Calculations on Rb4LiPu3O12 [Fmm2] with r2SCAN shifted to the HSE06 gap yield a refractive index at long wavelengths of 2.12, an electronic permittivity of 4.48, a refractive index at 589 nm of 2.27, a birefringence at long wavelengths of 0.055, a birefringence at 589 nm of 0.145 and an onset of direct absorption at 1 per μm of 2.58 eV.
Calculations on KBa2Os3O12 [R-3m, #166] with r²SCAN yield a net spin moment (with spin-orbit coupling) of 1.00 μB per formula unit.